Computed values

the gas-phase reaction Hf(MeCp)2Me(OMe) → Hf(MeCp)2Me + OMe by PBE0-D3(BJ) (remark: not checked against measurements) → bond dissociation enthalpy at 298 K 423.2 kJ/mol, reaction entropy at 298 K and 1 bar 185 J/(mol K)
am-Ga2O3, H atom (neighbours Ga at 1.71 Å (which has 3 O), Ga at 1.74 Å (4 O); nearest O at 2.50 and 2.58 Å) at an O vacancy holding one H (charge 0; as H on metal; the missing O was bonded to 3 Ga; nearest metals Ga at 1.8 Å, Ga at 1.8 Å, Ga at 1.9 Å, Ga at 3.1 Å and Ga at 3.7 Å) by LAK on r2SCAN geometries (remark: not checked against measurements; a learned potential made the glass; this form is never the stable one in HSE06) → isotropic ¹H hyperfine coupling -1.5 MHz, principal ¹H hyperfine value (smallest in size) 0.9 MHz, principal ¹H hyperfine value (middle in size) -2.5 MHz, principal ¹H hyperfine value (largest in size) -2.9 MHz